DFT results

| Crystal | Method | Closest C(ads)–Co(surf) contact [Å] | Closest C(ads)–Al(surf) contact [Å] | Closest H(ads)–Co(surf) contact [Å] | Closest O(ads)–Al(surf) contact [Å] | Longest C–H bond in the adsorbed species [Å] | r(C–O) within the adsorbate [Å] |
|---|---|---|---|---|---|---|---|
| CH₂OH adsorbed on the Al/Co-terminated CoAl(110) surface | rev-vdW-DF2 | 2.00 | 2.41 | 1.70 | 1.99 | 1.19 | 1.54 |